Computed values

Task: estimate the transition-state theory on ωB97M(2)//PBE0-D3(BJ) result for the gas-phase reaction Hf(NMe2)3(OMe) → HfH(NMe2)3 + HCHO (remark: not checked against measurements; the saddle lies below the separated products).
Answer: log10 of the high-pressure rate constant in s⁻¹ (200 °C) -13.5, log10 of the high-pressure rate constant in s⁻¹ (300 °C) -8.8 and log10 of the high-pressure rate constant in s⁻¹ (400 °C) -5.5

Task: estimate the transition-state theory on PBE0-D3(BJ) result for the gas-phase reaction ZnCl(StBu) → ZnCl(SH) + Me2C=CH2 (remark: not checked against measurements).
Answer: log10 of the high-pressure rate constant in s⁻¹ (200 °C) -8.6, log10 of the high-pressure rate constant in s⁻¹ (300 °C) -4.5 and log10 of the high-pressure rate constant in s⁻¹ (400 °C) -1.7

Q: What does transition-state theory on CCSD(T)//PBE0-D3(BJ) give for the gas-phase reaction CrO2(OiPr)2 → CrO2(OH)(OiPr) + propene (remark: not checked against measurements)?
A: The log10 of the high-pressure rate constant in s⁻¹ (200 °C) is -10.8, the log10 of the high-pressure rate constant in s⁻¹ (300 °C) is -6.5 and the log10 of the high-pressure rate constant in s⁻¹ (400 °C) is -3.4.

Task: estimate the transition-state theory on ωB97M-V//PBE0-D3(BJ) result for the gas-phase reaction Y(vinyl)3 → YH(vinyl)2 + C2H2 (remark: not checked against measurements; the saddle lies below the separated products).
Answer: log10 of the high-pressure rate constant in s⁻¹ (200 °C) -4.1, log10 of the high-pressure rate constant in s⁻¹ (300 °C) -0.5 and log10 of the high-pressure rate constant in s⁻¹ (400 °C) 1.6

Q: What does transition-state theory on ωB97M(2)//PBE0-D3(BJ) give for the gas-phase reaction Sn(NMe2)2 → SnH(NMe2) + MeN=CH2 (remark: not checked against measurements)?
A: The log10 of the high-pressure rate constant in s⁻¹ (200 °C) is -2.7, the log10 of the high-pressure rate constant in s⁻¹ (300 °C) is 0.1 and the log10 of the high-pressure rate constant in s⁻¹ (400 °C) is 2.1.

Task: estimate the transition-state theory on ωB97M-V//PBE0-D3(BJ) result for the gas-phase reaction SiH2(NEt2)2 → SiH2(NHEt)(NEt2) + C2H4 (remark: not checked against measurements).
Answer: log10 of the high-pressure rate constant in s⁻¹ (200 °C) -18.9, log10 of the high-pressure rate constant in s⁻¹ (300 °C) -13.3 and log10 of the high-pressure rate constant in s⁻¹ (400 °C) -9.3

Task: estimate the transition-state theory on r2SCAN-D4//PBE0-D3(BJ) result for the gas-phase reaction V(NHMe)4 → VH(NHMe)3 + HN=CH2 (remark: not checked against measurements; the saddle lies below the separated products).
Answer: log10 of the high-pressure rate constant in s⁻¹ (200 °C) -8.0, log10 of the high-pressure rate constant in s⁻¹ (300 °C) -4.2 and log10 of the high-pressure rate constant in s⁻¹ (400 °C) -1.5

Task: estimate the transition-state theory on ωB97M-V//PBE0-D3(BJ) result for the gas-phase reaction SnCl3(OiPr) → SnCl3(OH) + propene (remark: not checked against measurements).
Answer: log10 of the high-pressure rate constant in s⁻¹ (200 °C) -11.7, log10 of the high-pressure rate constant in s⁻¹ (300 °C) -7.2 and log10 of the high-pressure rate constant in s⁻¹ (400 °C) -4.0

Q: What does transition-state theory on ωB97M(2)//PBE0-D3(BJ) give for the gas-phase reaction GaMe2(iBu) → GaHMe2 + Me2C=CH2 (remark: not checked against measurements)?
A: The log10 of the high-pressure rate constant in s⁻¹ (200 °C) is -2.3, the log10 of the high-pressure rate constant in s⁻¹ (300 °C) is 0.3 and the log10 of the high-pressure rate constant in s⁻¹ (400 °C) is 2.2.

Q: What does transition-state theory on ωB97M-V//PBE0-D3(BJ) give for the gas-phase reaction Zr(iBu)(NMe2)3 → ZrH(NMe2)3 + Me2C=CH2 (remark: not checked against measurements)?
A: The log10 of the high-pressure rate constant in s⁻¹ (200 °C) is -0.6, the log10 of the high-pressure rate constant in s⁻¹ (300 °C) is 1.8 and the log10 of the high-pressure rate constant in s⁻¹ (400 °C) is 3.5.

Task: estimate the transition-state theory on r2SCAN-D4//PBE0-D3(BJ) result for the gas-phase reaction BMe2(NiPr2) → BHMe2 + iPrN=CMe2 (remark: not checked against measurements).
Answer: log10 of the high-pressure rate constant in s⁻¹ (200 °C) -8.1, log10 of the high-pressure rate constant in s⁻¹ (300 °C) -4.3 and log10 of the high-pressure rate constant in s⁻¹ (400 °C) -1.6

Q: What does transition-state theory on ωB97M-V//PBE0-D3(BJ) give for the gas-phase reaction As(OEt)3 → AsH(OEt)2 + MeCHO (remark: not checked against measurements)?
A: The log10 of the high-pressure rate constant in s⁻¹ (200 °C) is -11.1, the log10 of the high-pressure rate constant in s⁻¹ (300 °C) is -6.9 and the log10 of the high-pressure rate constant in s⁻¹ (400 °C) is -4.0.